1. (001) tetragonal Co6AlGe surface [P4/mmm, no. 123]: r²SCAN E_surf 2.26 J/m²
2. (102) tetragonal W2Fe2GaSb surface [I-42d, no. 122], NM calculation: r2SCAN+rVV10 E_surf 2.87 J/m²
3. GeSi7C8 [P63mc], (10-12) surface: r²SCAN (remark: may be polar) E_surf 3.26 J/m²
4. (118) tetragonal TiV2Ru2 surface [I4/mmm, no. 139]: r²SCAN E_surf 2.98 J/m²
5. Rb2Hf9N12 [P31m], (0001) surface: r²SCAN E_surf 0.27 J/m²
6. (001) orthorhombic La2AcS4 surface [Cmcm, no. 63]: GGA-PBEsol E_surf 0.62 J/m²
7. Sc2SnO [P3121], (02-21) surface: r²SCAN E_surf 1.09 J/m²
8. (001) tetragonal Zr2Pd9Hg surface [P4/mmm, no. 123]: r²SCAN E_surf 1.20 J/m²
9. MgSiTe3 [P-1], (101) surface: r2SCAN+rVV10 E_surf 0.25 J/m²
10. (001) orthorhombic YZrNi2 surface [Amm2, no. 38], NM calculation: r²SCAN E_surf 1.24 J/m²
11. (12-31) hexagonal Ba7I2F12 surface [P-6, no. 174]: r²SCAN E_surf 0.45 J/m²
12. (114) tetragonal PdAu6In surface [I4/mmm, no. 139]: r²SCAN E_surf 0.91 J/m²
13. (11-20) trigonal ScMg2Rh3 surface [P-3m1, no. 164]: r²SCAN E_surf 1.76 J/m²
14. Y2Zr5N8 [R-3m], (0001) surface: r²SCAN E_surf 0.73 J/m²
15. ErCl2 [F-43m], (111) surface: r2SCAN+D4 E_surf 0.45 J/m²
16. (10-10) trigonal BaLa12Mn3Al4S28 surface [P3, no. 143]: r²SCAN E_surf 0.66 J/m²
17. (10-12) hexagonal Hg3Al2C surface [P63/mmc, no. 194]: r²SCAN E_surf 0.63 J/m²
18. (0001) trigonal PbTaSbO6 surface [P312, no. 149]: r²SCAN E_surf 0.35 J/m²
19. (001) tetragonal Lu2Os surface [I4/mmm, no. 139]: r²SCAN E_surf 0.76 J/m²
20. Zn2GaGeSiAs5 [C2221], (041) surface: r2SCAN+rVV10 E_surf 0.92 J/m²
21. (20-1) monoclinic Rb6Cr2Se7 surface [C2, no. 5]: r2SCAN+rVV10 E_surf 0.22 J/m²
22. (103) tetragonal Tl5Te3 surface [I4/mcm, no. 140]: r2SCAN+rVV10 E_surf 0.40 J/m²
23. (100) orthorhombic CoNi surface [Pmma, no. 51]: r²SCAN E_surf 2.31 J/m²
24. NbReB2 [Amm2], (111) surface: r²SCAN E_surf 2.09 J/m²
25. (10-13) w-BAs surface: r2SCAN+rVV10 E_surf 1.86 J/m²
26. (100) monoclinic LiCa7Mg16F48 surface [P2, no. 3]: r²SCAN E_surf 0.57 J/m²
27. (10-1) monoclinic LiSrBiMoO6 surface [P21/m, no. 11]: r²SCAN E_surf 0.39 J/m²
28. (13-3) monoclinic GaAl2Sb3 surface [Cc, no. 9]: r2SCAN+rVV10 E_surf 0.74 J/m²
29. (210) orthorhombic Zn3BeS4 surface [Pmn21, no. 31]: r2SCAN+rVV10 E_surf 0.66 J/m²
30. (12-1) monoclinic Cu4Ga3AlTe8 surface [C2, no. 5]: r2SCAN+rVV10 E_surf 0.55 J/m²
31. (210) cubic Pt6CuTe surface [Fm-3m, no. 225]: r2SCAN+rVV10 E_surf 1.17 J/m²
32. (100) tetragonal Mg15Hf16OsN32 surface [P-4m2, no. 115]: r²SCAN E_surf 1.38 J/m²